{"formula": "CH₃CHCH₂(ads) → CH₃CHCH(ads) + H(ads) on the Mo(110) surface", "xc": "rev-vdW-DF2", "dTS(C-H), breaking bond [angstrom]": 1.61, "ν_imag of the transition state (magnitude, slab frozen) [cm^-1]": 940, "q_Bader(ads) at the TS [e]": -0.99, "zero-point energy correction to the forward activation energy [eV]": -0.15}